formula; symmetry; system; observed; method; remark; result
NiSi(001) slab; Pmmn, No. 59; 18.7 Å film; NiSi (Pnma): work function 4.84 eV; DFT (PBE); -; work function φ 4.54 eV
TiTaC(110) slab; Imma, No. 74; 8.7 Å film; -; DFT (PBEsol); -; "mean nearest-neighbour (NN) spacing 2.103 angstrom; z_max − z_min of the slab's atomic positions 6.764 angstrom; shortest interatomic distance 2.081 angstrom"
Zr2Au3In3; P-4m2, No. 115; -; -; DFT (PBE); -; DOS within ~0.4 eV of E_F 0.654 states/eV per atom
LiZn; -; thin film exposing the (001) face, about 7 Å thick; -; DFT (PBE); -; work function φ 3.32 eV
Hg4S3Te; P-4m2; Bi substituting for Hg (next to 4 S), 12.5% Bi; -; DFT (PBEsol); -; "a-axis length 4.407 angstrom; lattice parameter c 11.92 angstrom; average bond length at the dopant site (4 nearest neighbors) 2.719 angstrom; relative change in volume per atom 4.660 %"
ordered AlSe0.5S0.5; P63mc, No. 186; atomically thin sheet, 3 layers; -; optB88-vdW; doubtful; electron affinity χ 4.59 eV
O1-CoO2; P-3m1; sheet, 5 layers; -; PBE+D3(BJ); -; "DOS within ~0.2 eV of E_F 0.777 states/eV per atom; spin polarization around the Fermi energy -72.59 %; largest on-site spin moment 0.743 μ_B"
Al3PSb2(100) slab; Imm2, No. 44; 8.4 Å film; -; DFT (PBEsol); -; "mean nearest-neighbour (NN) spacing 2.453 angstrom; z_max − z_min of the slab's atomic positions 7.033 angstrom; shortest interatomic distance 2.325 angstrom"
TiMoSi4(110) slab; F222, No. 22; 6.1 Å film; -; PET-OMAD-S (machine-learned potential); -; E_surf 2.54 J/m^2
ordered NbWS2Te0.5Se1.5; -; atomically thin sheet; -; DFT (PBEsol); -; "DOS within ~0.4 eV of E_F 0.504 states/eV per atom; E_mix (reference: NbWS2Se2 and NbWS2Te2 sheets of the same type) 2.113 meV/atom"
KCl; -; (110) film, about 11 Å thick, with Ag for the outermost K; -; revPBE; -; electron affinity χ 4.07 eV
monoclinic CoGe(100) slab; C2/m, No. 12; 11.4 Å film; -; r2SCAN meta-GGA; -; work function φ 4.51 eV
Ti4CN; I-4m2, No. 119; O_N defect, 1 in 5; -; DFT (PBEsol); -; "a-axis length 4.157 angstrom; lattice parameter c 8.800 angstrom; average bond length at the dopant site (6 nearest neighbors) 2.089 angstrom; relative change in volume per atom -0.119 %"
Ba2S3(110) slab; I41md, No. 109; 4.2 Å film; -; DFT (PBEsol); -; E_surf 0.39 J/m^2
LaSi2NbO8; I-4m2; (100) surface, 10.3 Å film; -; DFT-LDA; -; computed minimum direct band gap 2.509 eV
NiCu5; C2/m; (100) surface, 18.4 Å film; -; DFT (PBE); -; work function φ 4.76 eV
Mo; -; thin film exposing the (110) face, about 9 Å thick; -; DFT (PBE); -; DOS within ~0.2 eV of E_F 0.980 states/eV per atom
LaYTa2O8; C2, No. 5; neutral v_O defect (site 4 of 4), 24-atom cell, from the pure elements; -; LAK; doubtful: it includes the strain energy of another functional's geometry; formation enthalpy 6.62 eV
Li4CdP2(11-20) slab; R-3m, No. 166; 10.9 Å film; -; BLYP; -; computed energy gap 0.96 eV
LuIn2GaO6; R3, No. 146; F_O defect (site 1 of 2), 1 in 24; -; r2SCAN meta-GGA; doubtful: it includes the strain energy of another functional's geometry; substitution energy 0.45 eV
PdPtSTe; Pmm2, No. 25; Bi_Pt defect, 12.5% Bi; -; DFT (PBEsol); -; "a-axis length 3.700 angstrom; b-axis lattice constant 3.708 angstrom; lattice parameter c 6.509 angstrom; average bond length at the dopant site (4 nearest neighbors) 2.789 angstrom; relative change in volume per atom 1.250 %"
Si3GeN4O2; P1; -; -; B3LYP; doubtful: it includes the strain energy of another functional's geometry; enthalpy of mixing ΔH_mix from the Cmc21 end members Si2N2O and Ge2N2O 2.739 meV/atom
ordered GaSe0.5S0.5; Cm, No. 8; atomically thin sheet, 2 layers; -; PBE0@PBE; doubtful; electron affinity χ 3.08 eV
ordered Sn0.25Si0.25Ge0.5O2; P2, No. 3; -; -; DFT (PBEsol); -; conduction-band effective mass 0.25 m0
InGaNAs; P3m1; -; -; DFT (PBE); -; DOS within ~0.4 eV of E_F 0.293 states/eV per atom
wurtzite Si0.5Ge0.5(11-20) slab; P63mc, No. 186; 9.8 Å film, hydrogen-capped; -; HSE06@PBE; -; computed minimum direct band gap 2.459 eV
Sc2Nb2BC; Cm; P substituting for C (next to 4 Nb and 2 Sc), 1 in 4; -; DFT (PBE); -; "a-axis length 11.46 angstrom; b-axis lattice constant 6.533 angstrom; lattice parameter c 6.629 angstrom; average bond length at the dopant site (6 nearest neighbors) 2.464 angstrom; relative change in volume per atom 3.066 %"
Cu2NI(100) slab; C2, No. 5; 7.0 Å film; -; DFT (PBEsol); -; "mean nearest-neighbour (NN) spacing 1.966 angstrom; z_max − z_min of the slab's atomic positions 6.370 angstrom; shortest interatomic distance 1.775 angstrom"
ordered GeAs0.5P0.5; -; atomically thin sheet; -; DFT (PBE); -; E_mix (reference: GeP and GeAs sheets of the same type) 3.35 meV/atom
InAlAsSb; P3m1; (11-20) surface, 13.0 Å film; -; DFT (PBEsol); -; computed energy gap 0.78 eV
NbW3(010) slab; Cmmm, No. 65; 6.7 Å film; -; DFT (PBEsol); doubtful; DOS within ~0.2 eV of E_F 0.911 states/eV per atom
Hf2TiN3(001) slab; Immm, No. 71; 9.4 Å film; -; DFT (PBE); -; work function φ 3.62 eV